First-principles data

Sr3AsClBr2 (P4/mmm) was studied in TM, where its formation energy from the elements equals -2.05 eV/atom.
CrB-type VB was studied in AM05 (remark: doubtful: it includes the strain energy of another functional's geometry), where its formation energy from the elements equals -0.91 eV/atom. In experiments on it, the formation enthalpy is -138.49 kJ/mol, or -0.71768 eV/atom (298 K).
Within GGA-PBEsol, TaSr3N3 (Cmcm) is found to have a formation energy from the elements of -1.01 eV/atom.
Mg2Hg2ZnTe5 (R3m) was studied in DFT-LDA (remark: doubtful: it includes the strain energy of another functional's geometry), where its formation energy from the elements equals -0.32 eV/atom.
Mg4La3Sr (I41/amd) was studied in HSE (remark: doubtful: it includes the strain energy of another functional's geometry), where its formation energy from the elements equals -0.12 eV/atom.
Within SevenNet-l3i5 (machine-learned potential), K2LiAlH6 (Fm-3m) is found to have a formation energy from the elements of -0.26 eV/atom.
Within BEEF-vdW, Ni2YP2 (Fddd) is found to have a formation energy from the elements of -0.88 eV/atom.
PtNiF6 (P312) was studied in r²SCAN, where its formation energy from the elements equals -1.81 eV/atom.
Within r²SCAN, BiInZnTe (R3m) is found to have a formation energy from the elements of -0.25 eV/atom.
Within PET-OMat-S (machine-learned potential), Hf3Si2N (P-3m1) (remark: doubtful: it relaxed to a cell whose proportions differ from the given one's by over 8%) is found to have a formation energy from the elements of -0.81 eV/atom.
Within BEEF-vdW, Sn2Pb2SSe3 (P4mm) is found to have a formation energy from the elements of -0.53 eV/atom.
Zn4FeSc2Ge2 (I4/mmm) (FM spin arrangement) was studied in GGA-PBEsol, where its formation energy from the elements equals -0.33 eV/atom.
ScTiCu4Ga2 (P4/mmm) was studied in rMS-RPBEl (remark: doubtful: it includes the strain energy of another functional's geometry), where its formation energy from the elements equals -0.15 eV/atom.
ReTa2Te3S3 (Cm) was studied in r2SCAN+D3(BJ), where its formation energy from the elements equals -0.65 eV/atom.
Within PET-OMat-S (machine-learned potential), FePtPdMn (I-4m2) is found to have a formation energy from the elements of -0.19 eV/atom.
CuPbO2 (Cmmm) was studied in N12, where its formation energy from the elements equals -0.65 eV/atom.
AlCu9NiIr (P3m1) was studied in r²SCAN (remark: doubtful: it includes the strain energy of another functional's geometry), where its formation energy from the elements equals 0.01 eV/atom.
ScKFr2Cl6 (Fm-3m) was studied in r²SCAN, where its formation energy from the elements equals -2.39 eV/atom.
V2Mn3Al (P4/mmm) was studied in BLYP (remark: doubtful: it includes the strain energy of another functional's geometry), where its formation energy from the elements equals -0.23 eV/atom.
As3Se3O (P63/m) was studied in r²SCAN, where its formation energy from the elements equals -0.19 eV/atom.
Ba2SrCaP2O (Cmcm) was studied in GGA-PBEsol, where its formation energy from the elements equals -1.66 eV/atom.
Within r²SCAN, Sn3Hg6In2Sr4Ge5 (Fmm2) is found to have a formation energy from the elements of -0.28 eV/atom.
SnCa4SiO8 (Cmmm) was studied in r2SCAN+rVV10 (remark: doubtful: it includes the strain energy of another functional's geometry), where its formation energy from the elements equals -2.99 eV/atom.
Within PET-OMat-S (machine-learned potential), Ga4NAs2P (R3m) is found to have a formation energy from the elements of -0.18 eV/atom.
GeSi8C (R3m) was studied in WC (remark: doubtful: it includes the strain energy of another functional's geometry), where its formation energy from the elements equals 0.20 eV/atom.
Within r²SCAN, GaInCl6 (C2) (remark: doubtful: it includes the strain energy of another functional's geometry) is found to have a formation energy from the elements of -1.32 eV/atom.
PtAu (R-3m) was studied in SevenNet-l3i5 (machine-learned potential), where its formation energy from the elements equals 0.03 eV/atom.
ZnSnPb3Te5 (R3m) was studied in GGA-PBEsol, where its formation energy from the elements equals -0.29 eV/atom.
Ni2CoAl5 (Imm2) was studied in AM05 (remark: doubtful: it includes the strain energy of another functional's geometry), where its formation energy from the elements equals -0.38 eV/atom.
FeAcO6I (P312) was studied in rSCAN (remark: doubtful: it includes the strain energy of another functional's geometry), where its formation energy from the elements equals -1.75 eV/atom.
Within GGA-PBEsol, SnZnBeGeP4 (Ama2) (remark: doubtful: it relaxed to a cell whose proportions differ from the given one's by over 8%) is found to have a formation energy from the elements of -0.17 eV/atom.
Within SOGGA11, MoPtSe3Te (Pm) (remark: doubtful: it includes the strain energy of another functional's geometry) is found to have a formation energy from the elements of -0.05 eV/atom.